Crystal, Case, Method, Remark, Result
amorphous indium gallium oxide with an atomic In:Ga ratio of 1:5, nearest metal to an H on metal at an O vacancy holding one H (charge -1; with two electrons trapped on metals), r2SCAN ΔSCF, not checked against measurements; a learned potential made the glass; some sites include a lasting rearrangement of the glass; most sites are probably less stable than at charge +1, 1-standard-deviation spread of the Ga 2p XPS chemical shift over the 6 sites at which that atom is gallium 0.19 eV
InGaZnO₄ in the amorphous phase, nearest metal to an H on metal at an O vacancy holding one H (charge -1; with two electrons trapped on metals), LAK ΔSCF on r2SCAN geometries, not checked against measurements; a learned potential made the glass; most sites may ionize in a larger cell; some sites include a lasting rearrangement of the glass; most sites are probably less stable than at charge +1, 1-standard-deviation spread of the Ga 2p XPS chemical shift over the 18 sites at which that atom is gallium 0.21 eV; 1-standard-deviation spread of the In 3d XPS chemical shift over the 13 sites at which that atom is indium 0.25 eV
amorphous In-Ga-Zn-O (In:Ga:Zn = 2:1:2), nearest metal to an H on metal at an O vacancy holding one H (charge +1), LAK ΔSCF on r2SCAN geometries, not checked against measurements; a learned potential made the glass, 1-standard-deviation spread of the Ga 2p XPS chemical shift over the 6 sites at which that atom is gallium 0.12 eV
amorphous gallium zinc oxide with an atomic Ga:Zn ratio of 2:1, nearest metal to an H on metal at interstitial H (charge -1), HSE06 ΔSCF on r2SCAN geometries, not checked against measurements; a learned potential made the glass; most sites include a lasting rearrangement of the glass; most sites probably have a lower form, 1-standard-deviation spread of the Ga 2p XPS chemical shift over the 4 sites at which that atom is gallium 0.33 eV
Ga₂O₃ in the amorphous phase, nearest metal to an H on metal at an O vacancy holding two H (charge +2), r2SCAN ΔSCF, not checked against measurements; a learned potential made the glass, 1-standard-deviation spread of the Ga 2p XPS chemical shift over the 4 sites at which that atom is gallium 0.27 eV
amorphous In-Ga-Zn-O (In:Ga:Zn = 1:3:2), metal atom (of those within 4 Å) whose 1s level changes most at interstitial H (charge +1), HSE06 ΔSCF on r2SCAN geometries, not checked against measurements; a learned potential made the glass, 1-standard-deviation spread of the Ga 2p XPS chemical shift over the 8 sites at which that atom is gallium 0.26 eV; 1-standard-deviation spread of the Zn 2p XPS chemical shift over the 10 sites at which that atom is zinc 0.33 eV
amorphous In-Ga-Zn-O (In:Ga:Zn = 2:1:1), nearest metal to an H on metal at an O vacancy holding one H (charge +1), r2SCAN ΔSCF, not checked against measurements; a learned potential made the glass, 1-standard-deviation spread of the Ga 2p XPS chemical shift over the 7 sites at which that atom is gallium 0.22 eV
amorphous In-Ga-Zn-O (In:Ga:Zn = 3:1:1), metal with a share of the trapped electrons at interstitial H (charge -1; with two electrons trapped on metals), r2SCAN ΔSCF, not checked against measurements; a learned potential made the glass; most sites may ionize in a larger cell; some sites include a lasting rearrangement of the glass; most sites are probably less stable than at charge +1, 1-standard-deviation spread of the Ga 2p XPS chemical shift over the 5 sites at which that atom is gallium 0.25 eV
amorphous gallium zinc oxide with an atomic Ga:Zn ratio of 5:1, metal atom (of those within 4 Å) whose 1s level changes most at interstitial H (charge +1), LAK ΔSCF on r2SCAN geometries, not checked against measurements; a learned potential made the glass; some sites include a lasting rearrangement of the glass, 1-standard-deviation spread of the Ga 2p XPS chemical shift over the 4 sites at which that atom is gallium 0.29 eV; 1-standard-deviation spread of the Zn 2p XPS chemical shift over the 4 sites at which that atom is zinc 0.72 eV
amorphous In-Ga-Zn oxide (In:Ga:Zn = 1:4:1), metal with a share of the trapped electrons at an O vacancy holding one H (charge -1; with two electrons trapped on metals), r2SCAN ΔSCF, not checked against measurements; a learned potential made the glass; some sites may ionize in a larger cell; some sites include a lasting rearrangement of the glass; most sites are probably less stable than at charge +1, 1-standard-deviation spread of the Ga 2p XPS chemical shift over the 7 sites at which that atom is gallium 0.39 eV
amorphous gallium zinc oxide with an atomic Ga:Zn ratio of 1:2, metal with a share of the trapped electrons at interstitial H (charge -1; with two electrons trapped on metals), LAK ΔSCF on r2SCAN geometries, not checked against measurements; a learned potential made the glass; some sites may ionize in a larger cell; some sites include a lasting rearrangement of the glass; most sites are probably less stable than at charge +1, 1-standard-deviation spread of the Ga 2p XPS chemical shift over the 5 sites at which that atom is gallium 0.25 eV; 1-standard-deviation spread of the Zn 2p XPS chemical shift over the 9 sites at which that atom is zinc 0.27 eV
amorphous In-Ga-Zn oxide (In:Ga:Zn = 2:2:1), metal atom (of those within 4 Å) whose 1s level changes most at interstitial H (charge +1), LAK ΔSCF on r2SCAN geometries, not checked against measurements; a learned potential made the glass; some sites include a lasting rearrangement of the glass, 1-standard-deviation spread of the Ga 2p XPS chemical shift over the 11 sites at which that atom is gallium 0.31 eV; 1-standard-deviation spread of the In 3d XPS chemical shift over the 11 sites at which that atom is indium 0.31 eV; 1-standard-deviation spread of the Zn 2p XPS chemical shift over the 10 sites at which that atom is zinc 0.33 eV
amorphous In-Ga-Zn oxide (In:Ga:Zn = 5:1:6), nearest metal to an H on metal at an O vacancy holding one H (charge -1; with two electrons trapped on metals), LAK ΔSCF on r2SCAN geometries, not checked against measurements; a learned potential made the glass; most sites may ionize in a larger cell; some sites aren't minima in HSE06; some sites include a lasting rearrangement of the glass; most sites are probably less stable than at charge +1, 1-standard-deviation spread of the Ga 2p XPS chemical shift over the 4 sites at which that atom is gallium 0.31 eV
amorphous In-Ga-Zn oxide (In:Ga:Zn = 1:3:6), nearest metal to an H on metal at interstitial H (charge -1), r2SCAN ΔSCF, not checked against measurements; a learned potential made the glass; some sites include a lasting rearrangement of the glass; most sites probably have a lower form, 1-standard-deviation spread of the Ga 2p XPS chemical shift over the 7 sites at which that atom is gallium 0.24 eV; 1-standard-deviation spread of the Zn 2p XPS chemical shift over the 9 sites at which that atom is zinc 0.27 eV
amorphous In-Ga-Zn-O (In:Ga:Zn = 2:3:1), nearest metal to an H on metal at an O vacancy holding one H (charge +1), r2SCAN ΔSCF, not checked against measurements; a learned potential made the glass; some sites include a lasting rearrangement of the glass, 1-standard-deviation spread of the Ga 2p XPS chemical shift over the 6 sites at which that atom is gallium 0.17 eV
amorphous In-Ga-Zn-O (In:Ga:Zn = 3:2:1), metal atom (of those within 4 Å) whose 1s level changes most at interstitial H (charge +1), r2SCAN ΔSCF, not checked against measurements; a learned potential made the glass, 1-standard-deviation spread of the Ga 2p XPS chemical shift over the 4 sites at which that atom is gallium 0.34 eV